DFT results

| crystal | space group | theory | result |
|---|---|---|---|
| Mg2FeIr5C2 | P4/mbm, No. 127 | GGA-PBE | magnetic moment 0.34 μB per atom |
| Hf2ZrS6 | P-3m1 | GGA-PBE | density 5.834 g/cm³; mean distance to the nearest neighbour 2.694 Å; lattice constant a 4.416 Å; lattice constant c 10.79 Å; mean distance from the S site to its 4 nearest neighbours 2.703 Å |